Compound & Case & Theory & Shortest distance from the molecule's H to the sheet's H [Å] & Longest N-H bond length in the molecule [Å] & Largest displacement of an atom of the sheet [Å] & Net spin moment [μB] \\
\hline
single NH$_3$ molecule on a suspended graphene membrane with one hydrogen-passivated pore (ten atoms of two fused rings removed, 8 edge sites, one H per site) & at the physisorption minimum & r2SCAN+rVV10 & 2.58 & 1.017 & 0.07 & 0.00 \\